formula & symmetry & expt. & theory & remark & elastic Debye temperature θ$_{D}$ [K] \\
\hline
Li2SrSe2 & P-3m1 & - & PBEsol & - & 310.4 \\
SrZnSn & P63/mmc & - & PBEsol & - & 260.3 \\
Zr$_{6}$C$_{3}$N$_{2}$ & C2/m & - & PBEsol & - & 640.9 \\
dhcp palladium & P6$_{3}$/mmc & Pd (Fm-3m): Debye temperature = 270 K (resistivity, high-temperature value, from about a third of theta to theta) & PET-OMAD-S (machine-learned potential) & - & 224.7 \\
HfZr2TiN4 & Pmmm & - & PBEsol & - & 651.5 \\
HgPb2ZnTe4 & C2/m & - & PBEsol & - & 141.7 \\
Ti2Ag5Au & Cmmm & - & EAM (force field) & - & 228.7 \\
MgCdZn$_{2}$Te$_{4}$ & P-4m2 & - & PBEsol & - & 192.1 \\
Ga$_{3}$Al$_{3}$P$_{4}$As$_{2}$ & Pmm2 & - & PET-MAD-S 1.6 (machine-learned potential) & - & 419.4 \\
MgPbP$_{2}$ & I-42d & - & GAM & - & 269.5 \\
MoNAs & C2/m & - & PBEsol & - & 404.4 \\
MgPb$_{2}$SnS$_{4}$ & P2/m & - & PET-OMat-S (machine-learned potential) & - & 255.4 \\
Sc5P4As & Immm & - & SevenNet-l3i5 (machine-learned potential) & - & 382.2 \\
Cs$_{4}$H$_{4}$TeS$_{3}$ & Cm & - & PBEsol & - & 153.7 \\
Zr2Si3C5 & Imm2 & - & r2SCAN & - & 628.2 \\
As$_{4}$Te$_{4}$SeS & P2/m & - & rVV10 & - & 219.5 \\
YLu$_{2}$ScO$_{6}$ & P1 & - & r2SCAN & - & 447.2 \\
CdMnSe$_{2}$ & Pmm2 & - & PBEsol & not the ground state & 185.4 \\
YTl$_{2}$BiSe$_{4}$ & P2/m & - & SevenNet-0 (machine-learned potential) & - & 152.9 \\
BeHg$_{2}$Zn$_{2}$Se$_{5}$ & I-4m2 & - & PBEsol & - & 220.2 \\
TiNb$_{2}$TaC$_{4}$ & Pmm2 & - & PBEsol & - & 750.2 \\
Ge$_{5}$C$_{3}$ & I-42m & - & PBEsol & - & 580.6 \\
BaBeSbH & P3m1 & - & PBEsol & - & 321.9 \\
HfPd3Au2 & Cmmm & - & PBEsol & - & 289.3 \\